{"compound": "gaseous NbF5(AsH3)", "system": "name: (arsine)pentafluoroniobium", "method": "B2GP-PLYP-D3(BJ)//ωB97X-D3(BJ)", "remark": "not checked against measurements", "vertical ionization energy [eV]": 11.53, "adiabatic ionization energy (the cation is in loosely held pieces) [eV]": 9.61, "vertical electron affinity [eV]": 0.78, "adiabatic electron affinity [eV]": 1.64, "anion vertical detachment energy [eV]": 2.25}
{"compound": "gaseous Ge(tBu)Cl3", "system": "name: (tert-butyl)trichlorogermane", "method": "B2GP-PLYP-D3(BJ)//ωB97X-D3(BJ)", "remark": "not checked against measurements", "vertical ionization energy [eV]": 10.34, "adiabatic ionization energy [eV]": 9.47, "adiabatic electron affinity [eV]": 1.14, "anion vertical detachment energy [eV]": 2.80}
{"compound": "gaseous TiF4(CO)", "system": "name: carbonyltetrafluorotitanium", "method": "r2SCAN-D4//ωB97X-D3(BJ)", "remark": "not checked against measurements", "vertical ionization energy [eV]": 13.18, "vertical electron affinity [eV]": 0.50, "adiabatic electron affinity [eV]": 1.14, "anion vertical detachment energy [eV]": 1.94}
{"compound": "gaseous In(OMe)2", "system": "name: dimethoxoindium", "method": "ωB97M-V//ωB97X-D3(BJ)", "remark": "not checked against measurements", "vertical ionization energy [eV]": 8.31, "adiabatic ionization energy [eV]": 7.43, "vertical electron affinity [eV]": 2.01, "adiabatic electron affinity [eV]": 2.58, "anion vertical detachment energy [eV]": 2.96}